Calculated properties

Calculations on an Al atom dissolved interstitially in amorphous Ta2O5 (+3 charge state, average over supercells) with r²SCAN (remark: a learned potential made the glass) yield a strain energy of the glass at the transition state of migration of 6.00 eV.
Calculations on an extra Cs atom in hydrogenated amorphous silicon nitride (SiN:H) with 20% H (charge +1, mean over cells) with r²SCAN (remark: the glass is a bond-switching model) yield a strain energy of the glass at the transition state of migration of 2.98 eV.